formula; space group; system; functional; result
Nb2TiCN2; #156; -; PET-OMat-S (machine-learned potential); "Voigt–Reuss–Hill shear modulus 138.6 GPa; isotropic Young's modulus in the Voigt–Reuss–Hill (VRH) scheme 354.3 GPa; C11 473.8 GPa; C12 151.9 GPa; C13 123.2 GPa; C33 669.4 GPa"
PtCs2F4Cl2; #139; -1% uniaxial deformation along [001]; PET-MAD-S 1.6+D3(BJ) (machine-learned potential); volume per atom 21.9 Å³ per atom